Computed values

DFT-r2SCAN predicts that intermetallic WRh2 in No. 63 has a formation energy per atom of -0.21 eV atom⁻¹.